First-principles data

crystal & case & theory & remark & barrier for the whole wall to move one step (with oxygen staying in its cation tetrahedron) [mJ/m²] \\
\hline
the 180° domain wall on (010) in polar orthorhombic (Pca21) HfO2 & with the tetragonal pattern kept and the polar layers in register, strained across the polar axis by -1.5% along a and 0% along b & LDA on r2SCAN+rVV10 geometries & not checked against measurements; may be far too low, as this method favours a form midway through the step & 33.7 \\